1. CrGeTe3 in Fdd2: HSE06 calculated min. direct gap 0.53 eV
2. Pd2Nb4Ca in P4_2/mnm: r2SCAN D_calc 7.29 g cm⁻³, formation energy with respect to competing phases 261 meV per atom, E_coh 5.20 eV atom⁻¹, density of states at the Fermi energy 0.50 per eV per atom
3. AsSe2 in P2_1: r2SCAN+rVV10 D_calc 5.03 g cm⁻³, formation energy with respect to competing phases 21 meV per atom, E_coh 2.91 eV atom⁻¹
4. BaCa2P2 in P-3m1: r2SCAN+rVV10 shear elastic modulus 25 GPa, tensile modulus 63 GPa
5. SrHgSn in P63mc: r2SCAN+rVV10 magnetic moment 0.00 Bohr magnetons per atom
6. Ca2Ag2O3 in Pmm2, no spin: r2SCAN D_calc 5.48 g cm⁻³, E_coh 4.47 eV atom⁻¹, density of states at the Fermi energy 0.188 per eV per atom
7. MoAl2Te4 in R-3m: r2SCAN+rVV10 D_calc 5.28 g cm⁻³, formation energy with respect to competing phases 201 meV per atom, E_coh 3.61 eV atom⁻¹
8. IrFe3Ba2As4 in P4/nmm: r2SCAN largest atomic magnetic moment 2.98 Bohr magnetons, saturation magnetisation μ_0M_s 0.00 T, modulus of the electron spin polarization P(EF) 0.00 %, energetic preference for ferromagnetism over the lowest-lying alternative ordering -189 meV per magnetic atom
9. SrSn2Bi2As4 in P-3m1: PBEsol D_calc 7.07 g cm⁻³, formation energy with respect to competing phases 19 meV per atom, density of states at the Fermi energy 0.08 per eV per atom
10. AlPt4Hf in Amm2: r2SCAN cell volume per atom 15.7 Å³ per atom
11. ScF3 in P-62c: DD-r2SCANH calculated band-gap energy 12.85 eV
12. ordered Sc0.2Ga0.8N in Pmn2_1, no spin: r2SCAN E_f -0.91 eV atom⁻¹
13. SnFeAs in P2_13: r2SCAN+rVV10 largest atomic magnetic moment 2.79 Bohr magnetons, saturation magnetisation μ_0M_s 0.00 T, modulus of the electron spin polarization P(EF) 0.00 %, energetic preference for ferromagnetism over the lowest-lying alternative ordering -86 meV per magnetic atom
14. BiTlO4 in Fdd2: r2SCAN E_f -0.81 eV atom⁻¹
15. WZn3O5 in P-62m: r2SCAN magnetic moment 0.00 Bohr magnetons per atom
16. HfSnMoTe6 in P-3, no spin: r2SCAN+rVV10 cell volume per atom 30.3 Å³ per atom
17. V3BO6 in Pnma: r2SCAN+U cell volume per atom 9.7 Å³ per atom
18. ErEuCe3N5 in C2/m: r2SCAN (remark: 4f moments left out) magnetic moment 0.84 Bohr magnetons per atom
19. BiAl2Rh2 in Pmma: r2SCAN+rVV10 E_f -0.87 eV atom⁻¹
20. Al3MnCa2 (10-10) in P6_3/mmc: r2SCAN workfunction 2.84 eV
21. CuAlS2 in P-42m: r2SCAN E_f -0.82 eV atom⁻¹
22. Al2CuAgO4 (20-21) in P-6m2: r2SCAN (remark: may be polar) specific surface energy 1.30 J m⁻²
23. WVCrO6 in P-42_1m: r2SCAN+U cell volume per atom 10.5 Å³ per atom
24. Mn3N4 (0001) in P-3m1: r2SCAN+rVV10 specific surface energy 0.23 J m⁻²